First-principles data

## hexagonal Ti5Si3, substitutional iron impurity at the titanium site (Fe_Ti) (15-fold site), site fraction 1/20
GGA-PBEsol results
lattice constant a: 7.389 Å
lattice constant c: 5.057 Å
mean distance from the doped site to its 15 nearest neighbours: 2.932 Å
change in volume per atom: -1.177 %

## orthorhombic Pt5Zn6 (Immm)
r²SCAN results
lattice constant a: 4.346 Å
lattice constant b: 5.774 Å
lattice constant c: 13.05 Å